DFT results

PBEsol+D3(BJ) run on Bi2Mg2NaRb (P4mm) finished: ΔE_f = -0.46 eV/atom
r²SCAN run on Ni4N (Pm-3m), -1.6% biaxial strain in the (001) plane finished: lowest optical phonon frequency at Γ (imaginary shown as negative) = 114.1 1/cm